| crystal | space group | system | functional | remark | result |
|---|---|---|---|---|---|
| In-Ga-O in the amorphous phase (In:Ga at. ratio 1:2) | - | O atom (bonded to 2 In and 2 Ga; 3.01 Å from the defect) at an O vacancy (charge +2; the missing O was bonded to 1 In and 2 Ga; nearest metals Ga at 1.8 Å, Ga at 2.2 Å, In at 2.7 Å, Ga at 3.5 Å and Ga at 3.5 Å) | r2SCAN | such values missed their lab check; a learned potential made the glass; includes a lasting rearrangement of the glass | quadrupole coupling C_Q of ¹⁷O -3.40 MHz; field-gradient asymmetry η 0.86 |
| gas-phase dissociative electron attachment e⁻ + MoCl4(OtBu) → MoCl3(OtBu)⁻ + Cl | - | - | ωB97M-V//ωB97X-D3(BJ) | not checked against measurements; far from the other functionals | thermochemical threshold energy at 0 K -0.07 eV |
| gas-phase dissociative attachment (e + CH2FCHF → CHF + CH2F⁻) | - | parent molecule: 1,2-difluoroethyl radical | r2SCAN-D4//ωB97X-D3(BJ) | not checked against measurements | thermochemical threshold energy at 0 K 3.88 eV |
| gas-phase dissociation CoCp(NH3)⁻ (in loosely held pieces) → CoCp⁻ + NH3 | - | - | ωB97M-V//ωB97X-D3(BJ) | not checked against measurements; a structure keeps a stray imaginary mode; the ion is at best metastable; a dipole-bound anion wouldn't show in this basis | dissociation energy at 0 K 0.14 eV |
| gaseous CH3CCCCH | - | 10 Pa in 100 Pa of N2 | unimolecular rate theory on ωB97M-V//PBE0-D3(BJ) | this method missed its lab check on main-group rates; faster routes may be missing | log10 of an upper bound on the total one-step unimolecular decomposition rate in s⁻¹ (100 °C) -34.4; log10 of an upper bound on the total one-step unimolecular decomposition rate in s⁻¹ (200 °C) -23.5; log10 of an upper bound on the total one-step unimolecular decomposition rate in s⁻¹ (300 °C) -16.4; log10 of an upper bound on the total one-step unimolecular decomposition rate in s⁻¹ (400 °C) -11.4; temperature at which an upper bound on the total one-step unimolecular decomposition rate reaches 0.01 s⁻¹ 730 °C |
| InGaZnO4 in a low-density amorphous state at 5.53 g/cm³ | - | metal with a share of the trapped electrons at an O vacancy (charge 0) | HSE06 ΔSCF on r2SCAN geometries | not checked against measurements; a learned potential made the glass; some sites may ionize in a larger cell | core-level Zn 2p binding-energy shift (relative to its element's mean in the defect-free film, mean over 11 sites where that is Zn) 0.06 eV; core-level Zn 2p binding-energy shift (relative to its element's mean in the defect-free film, lowest of 11 sites where that is Zn) -0.46 eV; core-level Zn 2p binding-energy shift (relative to its element's mean in the defect-free film, highest of 11 sites where that is Zn) 0.52 eV; scatter (1σ) of the core-level Zn 2p binding-energy shift (over 11 sites where that is Zn) 0.31 eV; core-level Zn 2p binding-energy shift (relative to its element's mean in the defect-free film, mean over the 5 sites where it's bonded to 2 O) 0.32 eV; core-level Zn 2p binding-energy shift (relative to its element's mean in the defect-free film, mean over the 6 sites where it's bonded to 3 O) -0.15 eV |
| amorphous MoO3 slab with a surface OH density of 4.1 per nm², modeling the native oxide on molybdenum | - | tetrakis(dimethylamido)hafnium adsorbed on a full inhibitor layer of acetic acid (bound by AcOH + OH* → C2H3O2* + H2O; 4.1 per nm²), 1.46 nm² slab cell, gas phase at 10 Pa | transition-state theory on HSE06-D3(BJ)//r2SCAN+rVV10 | not checked against measurements; a structure isn't fully relaxed; includes a rearrangement of the surface; one patch of a glass that a learned potential made; the reference layer relaxed to a lower form; with estimated vibrations | log10 of the equilibrium fractional coverage by the intact molecule, ignoring reactions (250 °C) -1.4 |
| O vacancy in an m-HfO2(001) stack contacted on both sides by TaN(001) electrodes | - | mixed Hf/Ta site (2 Hf, 1 Ta), 1.9 Å from the electrode's outermost plane at interface 2, 7.5×10¹³ cm⁻² | LAK | one site in one model; includes another atom's leaving its site; only its sign was checked against measurements | shift of the electron barrier (positive if the effective work function rises) -0.06 eV |
| Ga-Zn-O in the amorphous phase (Ga:Zn at. ratio 2:1) | - | O atom (neighbours Ga at 1.91 Å (which has 4 O), Ga at 1.94 Å (4 O), Ga at 1.96 Å (4 O); 2.22 Å from the defect) at an O vacancy (charge +1; the missing O was bonded to 3 Ga; nearest metals Ga at 1.6 Å, Ga at 1.8 Å, Ga at 1.9 Å, Ga at 3.3 Å and Zn at 3.5 Å) | r2SCAN | a learned potential made the glass; it may ionize in a larger cell; this form is never the stable one in HSE06 | net s spin on the atom (in its PAW sphere) 0.013 electrons; net p spin on the atom (in its PAW sphere) 0.044 electrons |
| gold | Fm-3m, no. 225 | In_Au at the (111) intrinsic stacking fault | r2SCAN (VASP) | - | Bader charge of In (on the site nearest the fault plane) 1.0 e; shortest In-Au distance (on the site nearest the fault plane) 2.927 Å; displacement of In off its site (on the site nearest the fault plane) 0.02 Å; Bader charge of In (far from the fault) 1.0 e; shortest In-Au distance (far from the fault) 2.924 Å; displacement of In off its site (far from the fault) 0.00 Å |
| monoclinic zirconium oxide | - | substitutional Ru impurity at the Zr site, M_tot = 2 μ_B at q = +2, M_tot = 3 μ_B at q = +1 | HISS | the spin is unsure; the host itself traps this carrier about as well; this method missed its lab check | transition level above valence band (+2/+1) 0.58 eV; transition level below conduction band (+2/+1) 5.56 eV |
| Ni2HfSb | P63/mmc, no. 194 | cell and coordinates from the r²SCAN meta-GGA | LAK + Boltzmann transport with a constant relaxation time | the same calculation in r2SCAN missed its lab check on Hall coefficients for a constant mean free path; so anisotropic that a polycrystal's value can lie far from the mean | ordinary weak-field Hall coefficient at 295 K (negative if electron-like) (field along a) 4.83 ×10⁻¹⁰ m³/C; ordinary weak-field Hall coefficient at 295 K (negative if electron-like) (field along c) 8.18 ×10⁻¹⁰ m³/C; ordinary weak-field Hall coefficient at 295 K (negative if electron-like) (averaged over directions) 5.94 ×10⁻¹⁰ m³/C |
| reaction TeI⁻(g) → Te(g) + I⁻(g) | - | - | ωB97M-V//ωB97X-D3(BJ) | not checked against measurements | dissociation energy at 0 K 1.12 eV |
| La2Ni2In | Pbam, no. 55 | r2SCAN-optimized geometry with lattice parameters c < a < b | PBEsol + Boltzmann transport with a constant mean free path | the same calculation in r2SCAN missed its lab check; so anisotropic that a polycrystal's value can lie far from the mean | ordinary weak-field Hall coefficient at 295 K (negative if electron-like) (field along a) 0.594 ×10⁻¹⁰ m³/C; ordinary weak-field Hall coefficient at 295 K (negative if electron-like) (field along b) -0.871 ×10⁻¹⁰ m³/C; ordinary weak-field Hall coefficient at 295 K (negative if electron-like) (field along c) -10.7 ×10⁻¹⁰ m³/C; ordinary weak-field Hall coefficient at 295 K (negative if electron-like) (averaged over directions) -3.66 ×10⁻¹⁰ m³/C |
| SiF3* dissociation to SiF2* + F* at the (110) surface of molybdenum | - | - | RPBE//rev-vdW-DF2 | - | activation barrier from the adsorbed reactant 0.66 eV |
| HfF4(100) plus one HfF4 unit | - | ligand transfer F* + Hhfac → hfac* + HF, which hands hfac to the added Hf atom (originally bonded to 6 F), 1.52 nm² surface cell | r2SCAN+rVV10 | this method missed its lab check on barriers; a lower path may exist; the product has a lower form | overall barrier (largest rise from any state to a later one, desorption included) 1.05 eV |
| hydroxylated MgO(111) at a bridging OH density of 13.1 nm⁻² | - | reaction OH* + aniline → NHPh* + H2O (surface group's replacement), 0.91 nm² surface cell | RPBE//r2SCAN+rVV10 | not checked against measurements | adsorption energy before reaction (negative if bound) 0.27 eV |
| gaseous HfCp2F2⁺ | - | doublet, cation of: bis(cyclopentadienyl)difluorohafnium | ωB97X-D3(BJ) | - | highest Hirshfeld spin population on one cyclopentadienyl ligand 0.68; Hirshfeld spin population on each F atom 0.02 |
| OH-terminated amorphous SiO2 (4.1 OH nm⁻²) | - | MoO2Cl2 adsorbed on a full inhibitor layer of butanoic acid (bound by nPrCOOH + OH* → C4H7O2* + H2O; 3.4 per nm²), less one molecule per cell,, 1.45 nm² supercell | transition-state theory on ωB97M-V//r2SCAN+rVV10 | not checked against measurements; one patch of a glass that a learned potential made; the slab has a lower form; with estimated vibrations | Arrhenius activation energy of molecular desorption (400 °C) 0.78 eV; log10 of the rate constant of molecular desorption in s⁻¹ (250 °C) 10.5; log10 of the rate constant of molecular desorption in s⁻¹ (400 °C) 12.2; log10 of the rate constant of molecular desorption in s⁻¹ (550 °C) 13.2 |
| amorphous HfO2 with 6.7 OH per nm² | - | reaction SiMe3(NEt2) → SiMe3* + NEt2* (SiMe3(NEt2) = (diethylamino)trimethylsilane), 1.19 nm² cell | ωB97M-V//r2SCAN+rVV10 | r2SCAN+rVV10 missed its lab check on barriers; one patch of a glass that a learned potential made | activation barrier (from the adsorbed state) 1.52 eV; transition-state energy (relative to the separated reactants) 0.37 eV |
| clean (10-10) facet of GaN | - | ordered monolayer of the thiol C18H38S (R-SH → RS* + H*, R = octadecyl, H* on a surface anion), grafting density 3.04 molecules/nm², 1 per simulation cell | BEEF-vdW on rev-vdW-DF2 geometries | not checked against measurements | reaction energy per molecule (from the uncoated surface and the gas, negative if favourable) -3.64 eV |
| rocksalt GaN co-doped with 2.08% Mg on the cation sublattice and 2.08% O on the anion sublattice | - | fully relaxed, single Ga47MgN47O SQS | HSE06 on r2SCAN+rVV10 geometries | not checked against measurements | highest filled level relative to the wurtzite phase's (aligned at the anions) 0.15 eV; lowest empty level relative to the wurtzite phase's (aligned at the anions) -1.06 eV |
| isolated neutral Rb–Tc atom pair | - | lowest-energy state found, with respect to the isolated atoms | scalar-relativistic LDA | not checked against measurements | interaction energy (0.8 Å apart) 480.8 eV; interaction energy (0.9 Å apart) 302.6 eV; interaction energy (1 Å apart) 190.9 eV; interaction energy (1.1 Å apart) 120.9 eV; interaction energy (1.2 Å apart) 77.20 eV; interaction energy (1.3 Å apart) 49.79 eV |
| YAG (Y3Al5O12) | Ia-3d | Cl on O's site | DD-RSH-CAM | a lower state may be missing; a charge may not be stable; the host's gap may be too wide; this method missed its lab check | transition level above valence band (+1/0) 7.21 eV; transition level below conduction band (+1/0) 0.88 eV |
| metallic rhodium | Fm-3m, no. 225 | O–vacancy complex, equilibrium vacancies, 1 bar O2, compound formation excluded | PBEsol on rescaled r2SCAN geometries | not checked against measurements | log10 of the solubility in O atoms per host atom (100 °C) -26.0; log10 of the solubility in O atoms per host atom (400 °C) -16.0; log10 of the solubility in O atoms per host atom (800 °C) -11.4 |
| Ta in place of one Al atom 4.7 Å below the Al(111) surface | - | - | rev-vdW-DF2 | this method missed its lab check on pure metals | substitution energy (Ta taken from solid Ta, Al returned to solid Al) -0.83 eV |
| gas-phase ion-pair formation e⁻ + SiMe2Et → SiMe2⁻ + C2H5⁺ + e⁻ | - | - | CCSD(T)//ωB97X-D3(BJ) | not checked against measurements | thermochemical threshold energy at 0 K 10.13 eV |
| nickel | Fm-3m, no. 225 | B_i diffusion, path: the lowest for long-range travel | PBEsol | the same calculation in RPBE missed its lab check | migration volume (positive if pressure raises the barrier) 1.8 Å³; slope of the migration barrier with tensile biaxial strain in the (111) plane (minimum over orientations) -175 meV/%; slope of the migration barrier with tensile biaxial strain in the (111) plane (maximum over orientations) 102 meV/%; slope of the migration barrier with tensile strain under uniaxial stress along [100] (minimum over orientations) -36 meV/%; slope of the migration barrier with tensile strain under uniaxial stress along [100] (maximum over orientations) 52 meV/% |
| clean W(110) surface | - | 3-hexyne adsorbed, 1.13 nm² slab cell, gas phase at 10 Pa | transition-state theory on optB88-vdW//r2SCAN+rVV10 | not checked against measurements | log10 of the equilibrium fractional coverage by the intact molecule, ignoring reactions (250 °C) 0.0 |
| pyridine adsorbed on Si(111), with one H on each top Si atom | - | adsorbed without dissociation, 0.87/nm² | CCSD(T)-corrected RPA+rSE//r2SCAN+rVV10 | not checked against measurements | adsorption energy (negative if bound) -0.31 eV |
| non-crystalline Si3N4 with 4.3 surface NH2 and 4.3 surface NH per square nanometer | - | (benzene)(1,3-cyclohexadiene)ruthenium adsorbed on a full inhibitor layer of acetic acid (bound by AcOH + NH2* → C2H3O2* + NH3; 4.3 per nm²), less one molecule per cell,, 1.16 nm² supercell | rev-vdW-DF2//r2SCAN+rVV10 | not checked against measurements; one patch of a glass that a learned potential made; the slab has a lower form | molecular adsorption energy (negative if bound) -0.72 eV |
| NaCl-type MgO with 6 Be substituted for Mg per 16 formula units | - | one quasi-random realization, no residual stress | LDA | not checked against measurements; the rock-salt cell is probably only metastable; the rock-salt cell is far from its ideal form | energy relative to 0.625 rock-salt MgO + 0.375 wurtzite BeO 427.0 meV per formula unit |